Simulation summary

amorphous ternary oxide containing gallium and zinc in a mole ratio of 5 to 1, Ga atom (bonded to 4 O; 3.51 Å from the defect) at an O vacancy holding one H (charge +1; as H on metal; the missing O was bonded to 2 Ga and 2 Zn; nearest metals Ga at 1.9 Å, Zn at 2.0 Å, Zn at 2.3 Å, Ga at 2.4 Å and Ga at 3.2 Å)
functional: r2SCAN
remark: such values missed their lab check; a learned potential made the glass
⁷¹Ga QCC (C_Q): 15.0 MHz
quadrupole asymmetry parameter η: 0.39

amorphous SiO2 with one OH group to six Si (modelled as Si36O75H6), reaction Si-OH + HCl → Si-Cl + H2O of one molecule with one Si-OH bond, at one 1.62 Å bond picked as typical, with the attacked Si bonded to 4 O, and the leaving O to 1 H and 1 Si at an angle of 114° to the bond
functional: r2SCAN+rVV10
remark: not checked against measurements; the glass is a bond-switching model
pre-reaction complex (PRC) formation energy from the free gas molecule and the empty glass host: -0.51 eV

atomic Al adsorbed on Al/Ni-terminated NiAl(110)
functional: rev-vdW-DF2
net Bader charge of the adsorbate: 0.68 e
adsorption-induced work function change at a coverage of one adsorbate per 0.94 nm²: -0.26 eV
highest harmonic wavenumber of the adsorbate: 230 cm-1

chlorine substituting for oxygen in amorphous Ga₂O₃, O site, originally CN = 3 with r(O–Ga) = 1.81, 1.87, 1.92 Å
functional: DD-PBE0
remark: a learned potential made the glass; not checked against measurements; one site in one model
reaction energy for filling the oxygen vacancy with ½Cl₂ (charge state 0 → +1, Fermi level at the CBM, negative if favorable): 1.08 eV
reaction energy for filling the oxygen vacancy with ½Cl₂ (charge state +2 → +1, Fermi level at the CBM, negative if favorable): -1.07 eV

gaseous ZrMe, name: methylzirconium
functional: ωB97M-V//ωB97X-D3(BJ)
remark: not checked against measurements
vertical detachment energy (VDE) of the anion: 0.69 eV

(101) surface of α-cristobalite SiO₂ with 4.9 Q³ silanols/nm², band of the O-H stretch of hydrogen-bonded OH bonded to Si (the lower in wavenumber of 2 such; one mode per cell) at the reacting site after the step O-SiH2I* + H2O → O-SiH2(OH)* + HI (earlier: SiH2I2 binds at O-H and loses I as HI), A_cell = 1.6 nm²
functional: rev-vdW-DF2
remark: such values missed their lab check in r2SCAN+rVV10; the product may have lower forms
harmonic normal-mode frequency: 3285 cm-1

H_i in a-InGaZnO₄ (quench rate 270 K/ps), site-averaged
functional: DD-PBE0 + transition-state theory with r2SCAN prefactors
remark: a learned potential made the glass; not checked against measurements; only 14 of 32 sites gave a value; in r2SCAN it would probably ionise first at some sites; a larger cell would probably lower r2SCAN's barrier at some sites
base-10 logarithm of the transition-state-theory rate (per second) for metal-bound H to hydroxyl conversion over the lowest barrier, q = -1, 100 °C: -0.7
base-10 logarithm of the transition-state-theory rate (per second) for metal-bound H to hydroxyl conversion over the lowest barrier, q = -1, 250 °C: 3.3
base-10 logarithm of the transition-state-theory rate (per second) for metal-bound H to hydroxyl conversion over the lowest barrier, q = -1, 400 °C: 5.6

SiCl₂ adsorbate on a fluorinated α-Al₂O₃(0001) slab, 15.3 bridging F atoms/nm², 0.73 intact molecules per nm²
functional: r2SCAN+rVV10
net Bader charge of the adsorbate: 0.03 e
vacuum level shift upon adsorption: 0.04 eV

CH₃CNHCH₂ adsorbed on the Ru (0001) facet
functional: optB88-vdW//rev-vdW-DF2
remark: the same calculation in rev-vdW-DF2 missed its lab check
E_form (ref. CH₄(g), NH₃(g), H₂(g)): 2.23 eV

Mg at the Al/TiN coincidence phase boundary with (111) planes facing each other and Ti-terminated TiN, one solute per 0.90 nm² of interface, lattice-matched at 13:12 surface cells with a 16.1° twist, mismatch strain of -1.7% and -1.7% taken up by TiN
functional: PBEsol
remark: the same calculation in r2SCAN missed its lab check; an idealized interface, with no sites tried inside the TiN; the fracture surfaces are metastable; the conductor would break within itself first
effect of solute on work of separation, per solute atom, Rice-Wang (positive = cohesion-enhancing, negative = embrittling), TiN-side fracture surface carrying the solute: -0.35 eV

gaseous Ta(NtBu)H2, name: (tert-butylimido)dihydridotantalum
functional: PBE0-D3(BJ)//ωB97X-D3(BJ)
remark: not checked against measurements
IE_v: 7.32 eV
adiabatic ionization potential: 6.93 eV
vertical electron affinity EA_v: 0.62 eV

hydroxylated monoclinic ZrO2(-111), with 4.5 bridging OH per nm², HfCl4 adsorbed on a full inhibitor layer of bis(dimethylamino)dimethylsilane (bound by SiMe2(NMe2)2 + H* → SiC4H12N* + C2H7N; 2.3 per nm²), 1.33 nm² cell
functional: transition-state theory on HSE06-D3(BJ)//r2SCAN+rVV10
remark: not checked against measurements; the reference layer relaxed to a lower form; with estimated vibrations
log10 of the rate coefficient for molecular desorption in s⁻¹ at 150 °C: 12.1
log10 of the rate coefficient for molecular desorption in s⁻¹ at 250 °C: 13.0

Mo₃Al in Pm-3n, freestanding (111) thin film (t = 0.75 nm), 11-atomic-layer slab, Al termination on both surfaces, 300 K, current ∥ [1-21]
functional: r2SCAN
remark: not checked against measurements; very sensitive to the Fermi level
ballistic electrical conductance per unit transverse length: 1.84 G₀/nm
Sharvin conductance per unit area: 0.190 ×10¹⁵ S/m²
ballistic conductance per unit area relative to bulk: 0.365
σ/σ_bulk in the constant relaxation time approximation with τ = τ_bulk: 0.104

clean (111) surface of copper, reaction SiMe3(OMe) → SiMe3* + OMe* (SiMe3(OMe) = methoxytrimethylsilane), 0.88 nm² supercell, gas pressure 10 Pa
functional: transition-state theory on optB88-vdW//r2SCAN+rVV10
remark: r2SCAN+rVV10 missed its lab check on sticking probabilities; the product can fall back, so it assumes a further step that takes 1 s; with estimated vibrations
log₁₀ of the net reaction rate per surface site (s⁻¹) at 150 °C, side reactions ignored: -15.8
log₁₀ of the net reaction rate per surface site (s⁻¹) at 250 °C, side reactions ignored: -15.5
log₁₀ of the net reaction rate per surface site (s⁻¹) at 350 °C, side reactions ignored: -15.3
log₁₀ of the net reaction rate per surface site (s⁻¹) at 450 °C, side reactions ignored: -15.2

(2×1) reconstruction of clean Si(001), band of the Ge-Si stretch of SiH2 bonded to Ge and Si (mixed with the rock of SiH2 bonded to Ge and Si; rock of SiH3 bonded to Si; 2 modes per cell) at the reacting site after the step Si2H6(g) → Si2H5* + H* (at neighbouring atoms of two dimers in one row (bare Si and bare Ge)), A_cell = 2.4 nm²
functional: r2SCAN+rVV10
remark: the product may have lower forms
d_avg of the bonds involved in the stretching mode: 2.375 Å
Cartesian interatomic force constant along the bond: 8.3 eV/Å²
relative weight of the specified vibration in the band: 36 %

AlCl₃ on AlN(10-10) with every top Al capped by one OH and every top N capped by one H, 1.08 intact molecules per nm²
functional: r2SCAN+rVV10
remark: not checked against measurements; the surface is metastable, as it has a lower form; a bond of the surface opens
adsorption energy per half Al₂Cl₆ molecule consumed, free Al₂Cl₆ as reference: -1.57 eV